When the (11-20) surface of Ca2AuO2Br [R-3m] (9.4 Å film) is calculated with HISS+SOC, the ionization potential is 5.35 eV. We ran r2SCAN+rVV10 on MnSbS₂Cl(010) surface [Pnma] (film thickness 3.8 Å) (remark: not the ground state) and found that its ionization potential is 6.02 eV. When Ra₂GeO₄(001) surface [I4/mmm] (film thickness 13.3 Å) is calculated with r2SCAN-L, the ionization potential is 2.59 eV. When AlAs (F-43m) is measured, the ionisation energy is 6 eV. When zinc blende AlAs(110) surface (film thickness 12.1 Å) is calculated with PBEsol+SOC, the ionization potential is 5.31 eV. When a sheet of H3OBr [R3m] (3 layers) is calculated with TASK (remark: doubtful), the ionization potential is 8.10 eV. We ran HSE12s on ScBi₃O₆(010) surface [P2₁/c] (film thickness 9.2 Å) and found that its ionization potential is 6.09 eV. When tin-site vanadium in a sheet of HfSnPtSe₆ (1-in-4 replacement) is calculated with HISS (remark: doubtful: the cell isn't fully relaxed), the ionization potential is 6.44 eV. When YAgS₂(100) surface [C2] (film thickness 10.0 Å) is calculated with r2SCAN+D3(BJ)-ATM, the ionization potential is 6.26 eV. When the (100) surface of CdZn4Te5 [I-4] (4.9 Å film) is calculated with r²SCAN, the ionization potential is 5.57 eV. We ran MVS on a free-standing 2D crystal of VPt₂SSe₅ [Cm] (1L) (remark: doubtful) and found that its ionization potential is 5.67 eV. When a sheet of HfZrS3Se [C2/m] (3 layers) is calculated with LDA, the ionization potential is 6.22 eV. We ran TASK on LiSeAsS(010) surface [Cm] (film thickness 13.2 Å) and found that its ionization potential is 5.19 eV. When KBrF₆(11-20) surface [R-3m] (film thickness 7.7 Å) is calculated with HSE06, the ionization potential is 9.07 eV. When Pb₄SnSe₂Te₃(010) surface [Imm2] (film thickness 12.6 Å) is calculated with r²SCAN, the ionization potential is 4.53 eV. We ran HSE06 on a free-standing 2D crystal of ScInTe₃ [Cmc2₁] (2-layer slab) and found that its ionization potential is 5.63 eV. We ran HSE06 on a neutral Pt vacancy in a sheet of Ge2PtS2Te2 (35-atom cell) and found that its ionization potential is 6.12 eV. When ordered MgS₀.₅Te₀.₅(110) surface [I-42d] (film thickness 4.3 Å) is calculated with HSE06, the ionization potential is 6.71 eV. We ran r²SCAN on CoSb₂O₆(10-10) surface [P-31m] (film thickness 9.0 Å) (remark: not the ground state) and found that its ionization potential is 6.84 eV. When Ba₂TbSbO₆(110) surface [Fm-3m] (film thickness 6.0 Å) is calculated with r²SCAN, the ionization potential is 3.88 eV. We ran BEEF-vdW on AgBS₂(001) surface [C2/c] (film thickness 4.6 Å) and found that its ionization potential is 6.43 eV. When a sheet of CaBiBS4 [C2/m] (1 layer) is calculated with r2SCAN+D3(BJ), the ionization potential is 6.34 eV. When the (110) surface of HgZnO2 [I-42d] (8.8 Å film) is calculated with r²SCAN, the ionization potential is 6.27 eV. We ran PBEsol on a (10-10) film of Na3Sr3Sb2Bi (about 14 Å thick (on the ordered crystal's own axes), with Ca for the outermost Sr) and found that its ionization potential is 3.24 eV. We ran TM on CsNa₂Bi(110) surface [Fm-3m] (film thickness 11.5 Å) and found that its ionization potential is 2.34 eV. We ran LDA on the neutral V_{Se} defect (4-fold site) in a sheet of AgBSe₂ (periodic cell with 32 atoms) (remark: doubtful) and found that its ionization potential is 5.44 eV. When a free-standing 2D crystal of NpSeO₅ [P2₁/m] (1L) is calculated with HSE06+D3(BJ) (remark: doubtful: the result may owe much to the strain of another method's geometry), the ionization potential is 8.07 eV. We ran r²SCAN on inverse perovskite Ba₃GeO(100) surface [Pnma] (film thickness 11.3 Å) and found that its ionization potential is 1.75 eV. We ran r²SCAN on CdHg₄S₂Se₃(100) surface [Imm2] (film thickness 8.5 Å) and found that its ionization potential is 5.69 eV. We ran LDA on In₃P₂As(100) surface [Pmn2₁] (film thickness 4.2 Å) and found that its ionization potential is 5.42 eV. When a slab model of the (010) surface of Li₂TlCl₃ (roughly 8 angstroms thick, using the ordered phase's crystallographic axes, outermost thallium atoms replaced by indium) is calculated with r²SCAN, the ionization potential is 6.55 eV. When a sheet of W2SnS5Te [Cm] (2 layers) is calculated with vdW-DF-C09 (remark: doubtful), the ionization potential is 5.78 eV. When CsAuSe₃(010) surface [C2/c] (film thickness 13.1 Å) is calculated with HISS, the ionization potential is 6.06 eV.